r²SCAN predicts that the (103) facet of CuTa2 (space group I4/mmm) has a surface energy γ of 2.36 J/m2.
r²SCAN+rVV10 gives the (010) facet of Ti2PbO6 (space group Pbcn) a surface energy γ of 1.30 J/m2.
r²SCAN predicts that the (001) facet of SnRhBa (space group P4/nmm) has a surface energy γ of 0.21 J/m2.
r²SCAN gives the (015) facet of GaNb5C2 (space group Immm) a surface energy γ of 2.34 J/m2.
r²SCAN gives the (001) surface of Li4MgHg (space group P21/m) a surface energy γ of 0.62 J/m2.
r²SCAN gives the (111) facet of BiLaSe (space group P4/nmm) a surface energy γ of 0.52 J/m2.
r²SCAN gives the (331) facet of Fe4MgY (space group F-43m) a surface energy γ of 1.67 J/m2.
r²SCAN gives the (110) surface of Co16Si15As (space group Fm-3m) a surface energy γ of 0.98 J/m2.
r²SCAN gives the (010) facet of Rh3B (space group Pnma) a surface energy γ of 2.33 J/m2.
r²SCAN gives the (-111) facet of Ni3Cu2Li5O10 (space group P-1) a surface energy γ of 1.22 J/m2.
r²SCAN gives the (10-10) facet of FeY6Sb2 (space group P-62m) a surface energy γ of 0.89 J/m2.
r²SCAN+rVV10 predicts that the (10-1) facet of Bi4As3S (space group Pm) has a surface energy γ of 0.43 J/m2.